Simulation summary

compound, case, functional, remark, energy relative to AbC AccA stacking [meV per unit cell], interlayer spacing between the facing atomic planes [Å], electrostatic potential step (vacuum above minus below) [mV]
bilayer of GaSe-type Ga2SSe (S-Ga-Ga-Se from the bottom) on PtSe2 in AbC CbbC stacking, "stacking notation starts at the bottom, capitals mark anions, common in-plane lattice imposed on the layers", LDA, not checked against measurements, 73.00, 3.741, 285.7